* interstitial C at the asymmetric 22° grain boundary (10 -9 -1 7)/(5 -11 6 7) in hcp Ru, site ranked 96 of 101 from the most stable by a learned potential, 0.84 solute atoms per nm²: LAK + Landauer transport (remark: the same calculation in r2SCAN missed its lab check on pure metals' clean boundaries) ΔRA relative to the clean boundary 0.054 fΩ m², area-specific resistance 0.718 fΩ m², mean electron reflection probability for incidence from the (10 -9 -1 7) grain 52.8 %, mean electron reflection probability for incidence from the (5 -11 6 7) grain 53.9 %, area-normalized Landauer conductance 0.7431 ×10¹⁵ S/m²
* B at the [1-10]-tilt Σ3 (112) coherent twin boundary in body-centered cubic Mo, interstitial segregant, 8.22 atoms/nm² of boundary: PBEsol + Landauer transport (remark: the same calculation in r2SCAN missed its lab check on pure metals' clean boundaries; may not be converged) ΔRA relative to the clean boundary 0.275 fΩ m², area-specific resistance 0.924 fΩ m², R̄ 53.4 %, area-normalized Landauer conductance 0.5782 ×10¹⁵ S/m²